Computed values

We ran r2SCAN meta-GGA on BaSrNF (No. 160) and found that its CBM effective mass is 0.54 m0. We ran r2SCAN meta-GGA on NiRhSn2 (No. 164) and found that its elastic tensor component C11 is 172 GPa, its elastic tensor component C12 is 121 GPa, its elastic tensor component C13 is 97.7 GPa, its elastic tensor component C33 is 231 GPa, its elastic tensor component C44 is 86.9 GPa and its elastic tensor component C14 is 2.0 GPa. We ran r2SCAN meta-GGA on wurtzite-derived zinc silicon nitride and found that its Zn 3d PDOS per atom integrated over occupied states is 10, its centroid of the occupied Zn 3d PDOS (E_VBM = 0) is -5.06 eV, its Si 3p PDOS per atom integrated over occupied states is 1.1, its centroid of the occupied Si 3p PDOS (E_VBM = 0) is -4.78 eV, its N 2p PDOS per atom integrated over occupied states is 4.7 and its centroid of the occupied N 2p PDOS (E_VBM = 0) is -3.16 eV. When La4RhPd2 (No. 8) is calculated with r2SCAN meta-GGA, the NN La–Rh separation is 2.88 Å and the NN La–Pd separation is 2.98 Å. We ran r²SCAN+rVV10 on C11H10BrNO2 (P21) and found that its enthalpy of formation is -0.21 eV/atom. We ran r2SCAN meta-GGA on NASICON-type NaHf2(AsO4)3 and found that its bulk elastic modulus is 87 GPa. When Na3NdAc2Te6 (No. 12) is calculated with r²SCAN+rVV10, the hole effective mass at 20° from [10−1] is 0.47 m0, the mh* along b is 1.9 m0 and the hole effective mass at 21° from [101] is 1.9 m0. When Rb3Na2LiI6 (No. 12) is calculated with r²SCAN+rVV10, the Rb 4p PDOS per atom integrated over occupied states is 6.0, the centroid of the occupied Rb 4p PDOS (E_VBM = 0) is -9.65 eV, the I 5p PDOS per atom integrated over occupied states is 5.7 and the centroid of the occupied I 5p PDOS (E_VBM = 0) is -0.76 eV. When La2Ir4Ge3As (No. 115) is calculated with r2SCAN meta-GGA, the maximum ρλ over the transport axes is 106 ×10⁻¹⁶ Ω m². We ran r2SCAN meta-GGA on Ca2La3Ir2 (No. 12) and found that its Fermi-level DOS projected onto Ca 3d orbitals (per eV per Ca atom) is 0.44, its Fermi-level DOS projected onto La 5d orbitals (per eV per La atom) is 0.87, its Fermi-level DOS projected onto La 4f orbitals (per eV per La atom) is 0.061 and its Fermi-level DOS projected onto Ir 5d orbitals (per eV per Ir atom) is 0.20. We ran r2SCAN meta-GGA on Tutton salt Rb2Mg(SeO4)2·6H2O and found that its principal component of the electric field gradient at the rubidium site is 2.06 ×10²¹ V/m², its electric field gradient asymmetry η at the rubidium nucleus is 0.75, its magnitude of the Rb quadrupole coupling constant is 6.65 MHz, its highest Rb NQR frequency is 3.63 MHz, its principal component of the electric field gradient at the magnesium site is -0.98 ×10²¹ V/m² and its electric field gradient asymmetry η at the magnesium nucleus is 0.37. We ran r2SCAN meta-GGA on CaZrNi2 (P4/mmm) and found that its mean Ca Bader volume is 14.5 Å³, its mean Zr Bader volume is 14.3 Å³ and its mean Ni Bader volume is 22.2 Å³.